Compound	Method	Remark	Result
interface between crystalline NbPt and amorphous Al2O3, interfacial oxygen 2 nm⁻²	r²SCAN	a learned potential made the glass; this method failed its lab check	eWF 4.602 eV
CoSn(0001)/WSi2(110) interface	r2SCAN+rVV10	-	ideal work of separation (W_sep) 4.50 J/m^2; closest atomic contact across the interface 2.33 Å; contact potential difference (CPD) 0.41 eV
4H-SiC–amorphous P2Ti2O9 interface	r²SCAN	a learned potential made the glass	gate dielectric density 2.395 g/cm^3; high-frequency dielectric constant of the insulator 2.938
α-Ga2O3(0001)/TiZn2 interface	r2SCAN with HSE06 band edges	this method failed its lab check	n-type barrier height 0.18 eV; p-type barrier height 4.44 eV
ZnGeAs2(101) deposited on ZnSiAs2(101), lattice match 2	r2SCAN+rVV10	not checked against measurements	VBO (film relative to the substrate) 0.23 eV; CBO (film relative to the substrate) -0.50 eV
Fm-3m SrF2(111) on P4/ncc Sr3SiO5(101)	r2SCAN+rVV10 with HSE06 band edges	-	VBO (film relative to the substrate) -4.60 eV; CBO (film relative to the substrate) -1.14 eV
MgTe2O5(110) deposited on MoSe2(0001)	r2SCAN+rVV10 with HSE06 band edges	-	VBO (film relative to the substrate) -0.61 eV; CBO (film relative to the substrate) 1.26 eV
Cu(001)/VB(101) interface	r2SCAN+rVV10	-	separation work 3.43 J/m^2; W_ad (capped at 2γ_metal) 3.43 J/m^2; equilibrium contact angle 46 degrees; interfacial separation 1.41 Å